When polar orthorhombic ZrO2 (space group 29) with a cation-site Ti fraction of 12.5% (stress-free, one quasi-random Zr28Ti4O64 cell) is calculated with r2SCAN meta-GGA, the mean static permittivity (at fixed strain) is 33.4, the static permittivity along the long axis a (at fixed strain) is 24.5, the static permittivity along b (at fixed strain) is 36.6 and the static permittivity along the polar axis c (at fixed strain) is 39.3.

When Te-doped anatase TiO2 (2 Te replacing Ti per 8 f.u.) (one quasi-random cell, stress-free, space group P-1, the ideal anatase cell's axes a ≤ b, single domain at 0 K and fixed strain) is calculated with DFT (PBEsol) (remark: the same calculation in r2SCAN+rVV10 missed its lab check), the mean static permittivity is 41.5, the static permittivity along a is 27.4, the static permittivity along b is 47.7 and the static permittivity along c is 49.5.

We ran DFT (PBEsol) on monoclinic P21/c ZrO2 with 6.25% cation-site In doping and 1.56% of O sites vacant for charge compensation (clamped to the polar phase's (111) plane at +2% biaxial strain, in its own lowest orientation, one quasi-random Zr30In2O63 cell) (remark: not checked against measurements) and found that its mean static permittivity (at fixed strain) is 21.7, its static permittivity normal to the film (at fixed strain, with its long axis at about 55° to the film's normal, its twofold axis at about 55° to the film's normal and the normal within its obtuse angle) is 22.2, its mean optical permittivity is 5.42, its lowest principal static permittivity (at fixed strain) is 18.4, its middle principal static permittivity (at fixed strain) is 22.9 and its highest principal static permittivity (at fixed strain) is 23.9.

We ran r2SCAN+rVV10 on the tetragonal (P42/nmc) phase of Hf0.5Zr0.5O2 doped with Mg on 3.12% of cation sites, with 1.56% of the O sites vacant for charge compensation (clamped to the polar phase's (111) plane at -2% biaxial strain, in its own lowest orientation, one quasi-random Zr16Hf15MgO63 cell) (remark: this method missed its lab check; the tetragonal cell is distorted, and is tetragonal only on average) and found that its mean static permittivity (at fixed strain) is 30.8, its static permittivity normal to the film (at fixed strain, with its fourfold axis at about 55° to the film's normal) is 32.1, its lowest principal static permittivity (at fixed strain) is 18.2, its middle principal static permittivity (at fixed strain) is 36.1 and its highest principal static permittivity (at fixed strain) is 38.0.

When polar orthorhombic HfO2 (space group 29) with a cation-site Sn fraction of 6.25% ((001) film at +2% biaxial strain, one quasi-random Hf30Sn2O64 cell) is calculated with DFT-LDA (remark: not checked against measurements), the mean static permittivity (at fixed strain) is 23.3, the static permittivity normal to the film (at fixed strain) is 23.5, the mean optical permittivity is 5.15, the static permittivity along the long axis a (at fixed strain) is 19.9, the static permittivity along b (at fixed strain) is 26.4 and the static permittivity along the polar axis c (at fixed strain) is 23.5.

We ran r2SCAN meta-GGA on monoclinic P21/c ZrO2 with 6.25% cation-site Nd doping and 1.56% of O sites vacant for charge compensation (clamped to the polar phase's (001) plane at +2% biaxial strain, in its own lowest orientation, one quasi-random Zr30Nd2O63 cell) (remark: not checked against measurements) and found that its mean static permittivity (at fixed strain) is 20.6, its static permittivity normal to the film (at fixed strain, with its long axis in the film's plane and its twofold axis in the film's plane) is 23.2, its mean optical permittivity is 4.78, its lowest principal static permittivity (at fixed strain) is 17.5, its middle principal static permittivity (at fixed strain) is 21.1 and its highest principal static permittivity (at fixed strain) is 23.2.

When the perovskite compound BaTiO3 ((001) film at +2% biaxial strain, space group Amm2, pseudocubic axes a ≤ b, single domain at 0 K and fixed strain) is calculated with DFT-LDA (remark: the same calculation in r2SCAN+rVV10 missed its lab check; the cell is polar, so this may be a frozen ferroelectric's response), the mean static permittivity is 59.2, the static permittivity normal to the film is 108, the static permittivity along a is 35.0, the static permittivity along b is 35.0 and the static permittivity along c is 108.

We ran r2SCAN+rVV10 on undoped tetragonal ZrO2 (P42/nmc) with charge-uncompensated vacancies on 1.56% of O sites (clamped to the polar phase's (111) plane at -2% biaxial strain, in its own lowest orientation, Zr32O63 cell) (remark: this method missed its lab check) and found that its mean static permittivity (at fixed strain) is 47.8, its static permittivity normal to the film (at fixed strain, with its fourfold axis at about 55° to the film's normal) is 66.8, its lowest principal static permittivity (at fixed strain) is 18.2, its middle principal static permittivity (at fixed strain) is 39.9 and its highest principal static permittivity (at fixed strain) is 85.4.

When polar orthorhombic Hf0.5Zr0.5O2 (space group 29) with a cation-site Ce fraction of 18.8% (stress-free, one quasi-random Hf13Zr13Ce6O64 cell) is calculated with DFT-LDA, the mean static permittivity (at fixed strain) is 27.7, the static permittivity along the long axis a (at fixed strain) is 23.2, the static permittivity along b (at fixed strain) is 28.2 and the static permittivity along the polar axis c (at fixed strain) is 31.8.

We ran HSE06 hybrid DFT on monoclinic (P21/c) Hf0.5Zr0.5O2 with Ba on 9.38% of the cation sites and compensating vacancies on 4.69% of the O sites (stress-free, one quasi-random Zr15Hf14Ba3O61 cell) and found that its mean static permittivity (at fixed strain) is 19.7, its lowest principal static permittivity (at fixed strain) is 16.9, its middle principal static permittivity (at fixed strain) is 20.8 and its highest principal static permittivity (at fixed strain) is 21.5.

We ran r2SCAN meta-GGA on Hf0.5Zr0.5O2 in the polar orthorhombic Pca2_1 structure with Ca replacing 3.12% of the cations and O vacancies on 1.56% (compensating) and 3.12% (uncompensated) of the O sites (stress-free, one quasi-random Zr16Hf15CaO61 cell) (remark: not checked against measurements) and found that its mean static permittivity (at fixed strain) is 24.5, its mean optical permittivity is 5.27, its static permittivity along the long axis a (at fixed strain) is 21.0, its static permittivity along b (at fixed strain) is 26.1 and its static permittivity along the polar axis c (at fixed strain) is 26.4.

When monoclinic (P21/c) Hf0.5Zr0.5O2 with Mg on 6.25% of the cation sites and compensating vacancies on 3.12% of the O sites (clamped to the polar phase's (111) plane at +2% biaxial strain, in its own lowest orientation, one quasi-random Hf15Zr15Mg2O62 cell) is calculated with DFT-LDA (remark: not checked against measurements), the mean static permittivity (at fixed strain) is 19.4, the static permittivity normal to the film (at fixed strain, with its long axis at about 55° to the film's normal, its twofold axis at about 55° to the film's normal and the normal within its obtuse angle) is 19.0, the mean optical permittivity is 5.13, the lowest principal static permittivity (at fixed strain) is 16.9, the middle principal static permittivity (at fixed strain) is 19.8 and the highest principal static permittivity (at fixed strain) is 21.4.

We ran DFT-LDA on a perovskite cell of 8 SrZrO3 units with 4 of its strontium atoms replaced by calcium (one quasi-random cell, stress-free, space group Pm, pseudocubic axes a ≤ b ≤ c, single domain at 0 K and fixed strain) (remark: the same calculation in r2SCAN+rVV10 missed its lab check; the perovskite cell's tilts and polarity may come from its cation order; the cell is polar, so this may be a frozen ferroelectric's response) and found that its mean static permittivity is 35.3, its static permittivity along a is 44.6, its static permittivity along b is 33.1 and its static permittivity along c is 28.1.

When (Al, Ta) co-doped rutile TiO2 with 1 Al and 1 Ta on Ti sites in 8 formula units (lowest arrangement found, (110) film at -2% biaxial strain, space group Cm, the ideal rutile cell's axes a ≤ b, single domain at 0 K and fixed strain) is calculated with DFT-LDA (remark: the same calculation in r2SCAN+rVV10 missed its lab check; for one orientation of the dopants; the cell is polar, so this may be a frozen ferroelectric's response; undoped rutile TiO2 comes out much too soft), the mean static permittivity is 62.2, the static permittivity normal to the film is 94.4, the static permittivity along a is 66.1, the static permittivity along b is 66.1 and the static permittivity along c is 54.4.

We ran DFT (PBEsol) on rutile TiO2 ((110) film clamped to the lattice of SnO2, space group Ima2, the ideal rutile cell's axes a ≤ b, single domain at 0 K and fixed strain) (remark: the same calculation in r2SCAN+rVV10 missed its lab check; the cell is polar, so this may be a frozen ferroelectric's response; undoped rutile TiO2 comes out much too soft) and found that its mean static permittivity is 72.8, its static permittivity normal to the film is 37.8, its static permittivity along a is 78.3, its static permittivity along b is 78.3 and its static permittivity along c is 62.0.

When germanium-doped Pca2_1 ZrO2 (6.25% of cation sites) with the dopants filling neighbouring cation planes perpendicular to the polar c axis successively (stress-free, Zr30Ge2O64 cell) is calculated with r2SCAN meta-GGA, the mean static permittivity (at fixed strain) is 29.1, the static permittivity along the long axis a (at fixed strain) is 20.9, the static permittivity along b (at fixed strain) is 31.1 and the static permittivity along the polar axis c (at fixed strain) is 35.5.

We ran DFT (PBEsol) on polar orthorhombic (Pca21) ZrO2 with La on 6.25% of the cation sites, Gd on 6.25% of the cation sites and compensating vacancies on 3.12% of the O sites (stress-free, one quasi-random Zr28La2Gd2O62 cell) (remark: the polar phase is strongly distorted; linear only in small fields) and found that its mean static permittivity (at fixed strain) is 32.3, its static permittivity along the long axis a (at fixed strain) is 24.1, its static permittivity along b (at fixed strain) is 30.1 and its static permittivity along the polar axis c (at fixed strain) is 42.7.

We ran DFT (PBEsol) on polar Pca2₁ HfO2 containing Gd on 6.25% of cation sites together with compensating O-site vacancies on 1.56% of O sites ((001) film at +2% biaxial strain, one quasi-random Hf30Gd2O63 cell) (remark: not checked against measurements) and found that its mean static permittivity (at fixed strain) is 25.1, its static permittivity normal to the film (at fixed strain) is 25.5, its mean optical permittivity is 5.07, its static permittivity along the long axis a (at fixed strain) is 21.5, its static permittivity along b (at fixed strain) is 28.3 and its static permittivity along the polar axis c (at fixed strain) is 25.5.

We ran r2SCAN meta-GGA on tetragonal (P42/nmc) HfO2 with Al on 6.25% of the cation sites and compensating vacancies on 1.56% of the O sites (clamped to the polar phase's (001) plane at -3% biaxial strain, in its own lowest orientation, one quasi-random Hf30Al2O63 cell) (remark: the same calculation in r2SCAN+rVV10 missed its lab check; the tetragonal cell is distorted, and is tetragonal only on average) and found that its mean static permittivity (at fixed strain) is 26.6, its static permittivity normal to the film (at fixed strain, with its fourfold axis along the film's normal) is 20.5, its lowest principal static permittivity (at fixed strain) is 19.8, its middle principal static permittivity (at fixed strain) is 28.9 and its highest principal static permittivity (at fixed strain) is 31.0.

When monoclinic (P21/c) ZrO2 with Li on 6.25% of the cation sites and compensating vacancies on 4.69% of the O sites (stress-free, one quasi-random Zr30Li2O61 cell) is calculated with r2SCAN meta-GGA, the mean static permittivity (at fixed strain) is 19.1, the lowest principal static permittivity (at fixed strain) is 16.6, the middle principal static permittivity (at fixed strain) is 20.0 and the highest principal static permittivity (at fixed strain) is 20.8.

When monoclinic (P21/c) HfO2 with Lu on 12.5% of the cation sites and Ta on 12.5% of the cation sites (stress-free, one quasi-random Hf24Lu4Ta4O64 cell) is calculated with r2SCAN meta-GGA, the mean static permittivity (at fixed strain) is 18.5, the lowest principal static permittivity (at fixed strain) is 15.1, the middle principal static permittivity (at fixed strain) is 19.2 and the highest principal static permittivity (at fixed strain) is 21.2.

When anatase TiO2 with 2 Sc for Ti and 2 interstitial H in 8 formula units (lowest arrangement found, stress-free, space group P-1, the ideal anatase cell's axes a ≤ b, single domain at 0 K and fixed strain) is calculated with DFT-LDA (remark: the same calculation in r2SCAN+rVV10 missed its lab check), the mean static permittivity is 31.6, the static permittivity along a is 39.6, the static permittivity along b is 37.1 and the static permittivity along c is 18.0.

When polar Pca2₁ Hf0.5Zr0.5O2 containing La on 6.25% of cation sites together with compensating O-site vacancies on 1.56% of O sites ((111) film at +1% biaxial strain, one quasi-random Hf15Zr15La2O63 cell) is calculated with r2SCAN+rVV10 (remark: not checked against measurements), the mean static permittivity (at fixed strain) is 25.2, the static permittivity normal to the film (at fixed strain) is 24.5, the mean optical permittivity is 4.85, the static permittivity along the long axis a (at fixed strain) is 21.7, the static permittivity along b (at fixed strain) is 26.1 and the static permittivity along the polar axis c (at fixed strain) is 27.9.

When polar Pca2₁ ZrO2 containing Fe on 12.5% of cation sites together with compensating O-site vacancies on 3.12% of O sites (stress-free, one quasi-random Zr28Fe4O62 cell) is calculated with DFT (PBEsol), the mean static permittivity (at fixed strain) is 30.1, the static permittivity along the long axis a (at fixed strain) is 23.5, the static permittivity along b (at fixed strain) is 30.2 and the static permittivity along the polar axis c (at fixed strain) is 36.8.

We ran r2SCAN meta-GGA on monoclinic P21/c HfO2 with 6.25% cation-site Ba doping and 3.12% of O sites vacant for charge compensation (stress-free, one quasi-random Hf30Ba2O62 cell) and found that its mean static permittivity (at fixed strain) is 19.1, its lowest principal static permittivity (at fixed strain) is 15.8, its middle principal static permittivity (at fixed strain) is 19.1 and its highest principal static permittivity (at fixed strain) is 22.4.

When monoclinic (P21/c) HfO2 with Mg on 6.25% of the cation sites and compensating vacancies on 3.12% of the O sites (stress-free, one quasi-random Hf30Mg2O62 cell) is calculated with r2SCAN+rVV10, the mean static permittivity (at fixed strain) is 16.5, the lowest principal static permittivity (at fixed strain) is 14.3, the middle principal static permittivity (at fixed strain) is 17.1 and the highest principal static permittivity (at fixed strain) is 18.1.

When anatase TiO2 with 1 Mg for Ti and 1 O vacancy in 8 formula units (lowest arrangement found, stress-free, space group Cm, the ideal anatase cell's axes a ≤ b, single domain at 0 K and fixed strain) is calculated with DFT (PBEsol) (remark: the same calculation in r2SCAN+rVV10 missed its lab check; the anatase cell is probably only metastable; the cell is polar, so this may be a frozen ferroelectric's response), the mean static permittivity is 37.5, the static permittivity along a is 44.4, the static permittivity along b is 46.4 and the static permittivity along c is 21.7.

We ran DFT-LDA on monoclinic P21/c Hf0.5Zr0.5O2 with 3.12% cation-site Sr doping and 1.56% of O sites vacant for charge compensation (clamped to the polar phase's (001) plane at -1% biaxial strain, in its own lowest orientation, one quasi-random Zr16Hf15SrO63 cell) (remark: not checked against measurements) and found that its mean static permittivity (at fixed strain) is 18.0, its static permittivity normal to the film (at fixed strain, with its long axis along the film's normal and its twofold axis in the film's plane) is 15.3, its mean optical permittivity is 5.12, its lowest principal static permittivity (at fixed strain) is 15.0, its middle principal static permittivity (at fixed strain) is 19.1 and its highest principal static permittivity (at fixed strain) is 20.0.

We ran DFT (PBEsol) on t-Hf0.5Zr0.5O2 (space group P42/nmc) co-doped with 3.12% La and 3.12% Sc on cation sites plus 1.56% compensating V_O per O site (stress-free, one quasi-random Hf15Zr15LaScO63 cell) (remark: the same calculation in r2SCAN+rVV10 missed its lab check; the tetragonal cell is distorted, and is tetragonal only on average) and found that its mean static permittivity (at fixed strain) is 34.9, its lowest principal static permittivity (at fixed strain) is 21.6, its middle principal static permittivity (at fixed strain) is 39.2 and its highest principal static permittivity (at fixed strain) is 43.8.

We ran DFT-LDA on monoclinic (P21/c) HfO2 with La on 3.12% of the cation sites, Sc on 3.12% of the cation sites and compensating vacancies on 1.56% of the O sites (stress-free, one quasi-random Hf30LaScO63 cell) and found that its mean static permittivity (at fixed strain) is 17.8, its lowest principal static permittivity (at fixed strain) is 14.9, its middle principal static permittivity (at fixed strain) is 18.6 and its highest principal static permittivity (at fixed strain) is 20.0.

When the tetragonal (P42/nmc) phase of HfO2 doped with In on 6.25% of cation sites, with 1.56% of the O sites vacant for charge compensation (clamped to the polar phase's (111) plane at 0% biaxial strain, in its own lowest orientation, one quasi-random Hf30In2O63 cell) is calculated with r2SCAN meta-GGA (remark: the same calculation in r2SCAN+rVV10 missed its lab check; the tetragonal cell is distorted, and is tetragonal only on average), the mean static permittivity (at fixed strain) is 30.4, the static permittivity normal to the film (at fixed strain, with its fourfold axis at about 55° to the film's normal) is 32.1, the lowest principal static permittivity (at fixed strain) is 18.8, the middle principal static permittivity (at fixed strain) is 34.0 and the highest principal static permittivity (at fixed strain) is 38.3.

When polar Pca2₁ ZrO2 containing Gd on 6.25% of cation sites together with compensating O-site vacancies on 1.56% of O sites ((001) film at +2% biaxial strain, one quasi-random Zr30Gd2O63 cell) is calculated with DFT (PBEsol) (remark: not checked against measurements), the mean static permittivity (at fixed strain) is 29.7, the static permittivity normal to the film (at fixed strain) is 32.0, the mean optical permittivity is 5.42, the static permittivity along the long axis a (at fixed strain) is 23.9, the static permittivity along b (at fixed strain) is 33.1 and the static permittivity along the polar axis c (at fixed strain) is 32.0.